Computed values

At the r2SCAN ΔSCF on r2SCAN+rVV10 geometries level, an O atom (bonded to H and C, and to Al of the surface; donating an H bond to O) of intact adsorbed MeOH on hydroxyl-covered α-Al2O3(0001) bearing 5.1 bridging and 5.1 terminal OH per nm² (surface coverage 0.73 nm⁻²) (remark: a bond of the surface opens) shows an O 1s binding energy (referenced to the vacuum level of the adsorbate-free surface, calibrated to one measured line) of 540.14 eV, an O 1s core-level shift with respect to the substrate line of 3.62 eV, an initial-state term of ΔE_B(O 1s) relative to the substrate line of 2.78 eV and a final-state term of ΔE_B(O 1s) relative to the substrate peak of 0.84 eV.
According to RPBE ΔSCF on r2SCAN+rVV10 geometries, an O atom (in CH3O; bonded to C, and to W of the surface) of reacted Si(nPr)(OMe)3 (split into C5H13O2Si (on W) and CH3O (on W)) on bare W(110) surface (surface coverage 0.67 nm⁻²) (remark: its lab check passed, but had no case like this; other products may be lower) has an O 1s BE (vs. E_F, one-point calibration to experiment) of 531.05 eV.
At the r2SCAN ΔSCF on r2SCAN+rVV10 geometries level, an O atom (bonded to C, and to Ga of the surface) of intact adsorbed HCOOH on GaN(10-10) (clean surface) (surface coverage 1.01 nm⁻²) (remark: its lab check passed, but had no case like this; at best metastable, as a reacted form is lower) shows an O 1s binding energy (referenced to the vacuum level of the adsorbate-free surface, calibrated to one measured line) of 535.37 eV.
According to PBEsol ΔSCF on r2SCAN+rVV10 geometries, an O atom (in C4H10GaO; bonded to C and Ga, and to Ga of the surface; accepting an H bond from O) of the adsorbed product of the step O-GaEt2* + N2O → O-GaEt(OEt)* + N2 (earlier: GaEt3 binds at O-H and loses Et as C2H6) on hydroxylated (010) face of beta-Ga2O3 bearing 5.8 terminal and 5.8 bridging OH groups per square nanometer (surface coverage 0.73 nm⁻²) (remark: its lab check passed, but had no case like this; the product may have lower forms) has an O 1s binding energy (referenced to the vacuum level of the adsorbate-free surface, calibrated to one measured line) of 536.93 eV and an O 1s core-level shift with respect to the substrate line of 1.16 eV.
According to HSE06 ΔSCF on r2SCAN+rVV10 geometries, an O atom (in C8H20N2OTa; bonded to H and Ta, and to Hf of the surface) of the adsorbed product of the step O-Ta(NtBu)(NEt2)2* + H2O → O-Ta(NtBu)(NEt2)(OH)* + HNEt2 (earlier: Ta(NtBu)(NEt2)3 binds at O-H and loses NEt2 as HNEt2) on (-111)-oriented monoclinic HfO2 after surface hydroxylation (2.3 × 10¹⁴ terminal and 2.3 × 10¹⁴ bridging OH groups/cm²) (surface coverage 0.76 nm⁻²) (remark: its lab check passed, but had no case like this; the product may have lower forms) has an O 1s binding energy (referenced to the vacuum level of the adsorbate-free surface, calibrated to one measured line) of 537.20 eV and an O 1s core-level shift with respect to the substrate line of 2.00 eV.
At the PBEsol ΔSCF on r2SCAN+rVV10 geometries level, an O atom (bonded to C, and to Zr of the surface; one of 2 alike) of intact adsorbed CO2 on bare monoclinic ZrO2(-111) (coverage 0.75 per nm²) (remark: its lab check passed, but had no case like this) shows an O 1s binding energy (referenced to the vacuum level of the adsorbate-free surface, calibrated to one measured line) of 536.52 eV and an O 1s core-level shift with respect to the substrate line of 1.18 eV.
According to PBEsol ΔSCF on r2SCAN+rVV10 geometries, an O atom (in ClOV; bonded to V; accepting an H bond from O) of the adsorbed product of the step O-H* + O-VOCl2* → (O)2VOCl* + HCl (earlier: VOCl3 binds at O-H and loses Cl as HCl) on SiO2 (amorphous, 4.1 surface OH per nm²) (surface coverage 0.69 nm⁻²) (remark: its lab check passed, but had no case like this; one small patch, and a learned potential made the glass; the surface is metastable, as it has a lower form; the product may have lower forms) has an O 1s binding energy (referenced to the vacuum level of the adsorbate-free surface, calibrated to one measured line) of 537.58 eV and an O 1s core-level shift with respect to the substrate line of -0.58 eV.
According to RPBE ΔSCF on r2SCAN+rVV10 geometries, an O atom (bonded to Mo, and to 3 Mo of the surface) of intact adsorbed MoOCl4 on Mo(110) with one threefold-site O atom per two top-layer Mo atoms (2×1 periodicity) (surface coverage 0.89 nm⁻²) (remark: its lab check passed, but had no case like this; partly dissociated, with a bond stretched by over 18%; at best metastable, as a reacted form is lower) has an O 1s BE (vs. E_F, one-point calibration to experiment) of 530.73 eV.
According to HSE06 ΔSCF on r2SCAN+rVV10 geometries, a surface O atom (bonded to Zn, and to Ti of the adsorbate; 0.1 Å above the adsorbate-free surface's top heavy atom) beside the adsorbed product of the step O-H* + Ti(OiPr)4 → O-Ti(OiPr)3* + iPrOH on hydroxylated wurtzite ZnO(10-10), with 3.0 terminal OH, 3.0 bridging OH and 3.0 H2O per nm² (coverage 0.75 per nm²) (remark: its lab check passed, but had no case like this; the product may have lower forms) has an O 1s binding energy (referenced to the vacuum level of the adsorbate-free surface, calibrated to one measured line) of 534.59 eV and an O 1s core-level shift with respect to the substrate line of -0.36 eV.
At the r2SCAN ΔSCF on r2SCAN+rVV10 geometries level, an O atom (in C3H10NOSn; bonded to H and Sn, and to Ga of the surface) of the adsorbed product of the step O-SnMe(NMe2)2* + H2O → O-SnMe(NMe2)(OH)* + HNMe2 (earlier: SnMe(NMe2)3 binds at O-H and loses NMe2 as HNMe2) on InGaZnO4 (amorphous, 6.9 surface OH per nm²) (surface coverage 0.86 nm⁻²) (remark: its lab check passed, but had no case like this; one small patch, and a learned potential made the glass; the surface is metastable, as it has a lower form; the product may have lower forms) shows an O 1s binding energy (referenced to the vacuum level of the adsorbate-free surface, calibrated to one measured line) of 536.41 eV, an O 1s core-level shift with respect to the substrate line of 1.86 eV, an initial-state term of ΔE_B(O 1s) relative to the substrate line of 0.84 eV and a final-state term of ΔE_B(O 1s) relative to the substrate peak of 1.02 eV.
According to PBEsol ΔSCF on r2SCAN+rVV10 geometries, a surface O atom (bonded to H and Si, and to Al of the adsorbate; level with the adsorbate-free surface's top heavy atom) beside intact adsorbed AlCl3 on Si0.5Ge0.5(100), with OH on each dimer's Si and H on its Ge, on alternate sides of the row (coverage 0.82 per nm²) (remark: its lab check passed, but had no case like this; one random arrangement of the alloy) has an O 1s binding energy (referenced to the vacuum level of the adsorbate-free surface, calibrated to one measured line) of 538.15 eV.
According to r2SCAN ΔSCF on r2SCAN+rVV10 geometries, an O atom (in C4H10O2Sb; bonded to C and Sb; one of 2 alike) of the adsorbed product of the step Si-H* + Sb(OEt)3 → Si-Sb(OEt)2* + EtOH on Si(100)-(2×1):H with H–Si–Si–H dimers (surface coverage 0.85 nm⁻²) (remark: its lab check passed, but had no case like this; the product may have lower forms; less sure, as electrons probably drifted into a level that the hole pulls down) has an O 1s binding energy (referenced to the vacuum level of the adsorbate-free surface, calibrated to one measured line) of 535.67 eV.
According to r2SCAN ΔSCF on r2SCAN+rVV10 geometries, a surface O atom (bonded to H and Ti, and to Al of the adsorbate; donating an H bond to O; level with the adsorbate-free surface's top heavy atom) beside intact adsorbed AlMe2Cl on hydroxylated (001) surface of anatase TiO2 with 4.7 terminal OH groups per nm² (surface coverage 0.78 nm⁻²) (remark: its lab check passed, but had no case like this; the real surface's full reconstruction is left out; at best metastable, as a reacted form is lower) has an O 1s binding energy (referenced to the vacuum level of the adsorbate-free surface, calibrated to one measured line) of 537.02 eV, an O 1s core-level shift with respect to the substrate line of 1.37 eV, an initial-state term of ΔE_B(O 1s) relative to the substrate line of 0.18 eV and a final-state term of ΔE_B(O 1s) relative to the substrate peak of 1.19 eV.
According to r2SCAN ΔSCF on r2SCAN+rVV10 geometries, an O atom (bonded to H and C; donating an H bond to O) of intact adsorbed hexafluoroacetylacetone (enol) on bare Pd(111) surface (surface coverage 0.95 nm⁻²) (remark: its lab check passed, but had no case like this) has an O 1s BE (vs. E_F, one-point calibration to experiment) of 532.18 eV.
At the RPBE ΔSCF on r2SCAN+rVV10 geometries level, a surface O atom (bonded to 3 Ti, and to C of the adsorbate; 0.1 Å above the adsorbate-free surface's top heavy atom) beside intact adsorbed CF2 on TiN(111), with a full layer of O in the places of the next N, and H on one O in three (coverage 1.08 per nm²) (remark: its lab check passed, but had no case like this; an idealized termination; at best metastable, as a reacted form is lower) shows an O 1s BE (vs. E_F, one-point calibration to experiment) of 532.30 eV.
At the PBEsol ΔSCF on r2SCAN+rVV10 geometries level, an O atom (in CH4InO; bonded to H and In; accepting an H bond from O) of the adsorbed product of the step O-InMe2* + H2O → O-InMe(OH)* + CH4 (earlier: InMe3 binds at O-H and loses Me as CH4) on hydroxylated bixbyite In2O3(111), with 3.4 bridging OH per nm² (coverage 0.56 per nm²) (remark: its lab check passed, but had no case like this; the product may have lower forms) shows an O 1s binding energy (referenced to the vacuum level of the adsorbate-free surface, calibrated to one measured line) of 535.90 eV and an O 1s core-level shift with respect to the substrate line of 1.84 eV.